DFT results

When TaTi2O6 (P-31c) is calculated with HSE06 hybrid DFT, the maximum local spin moment is 0.810 Bohr magnetons.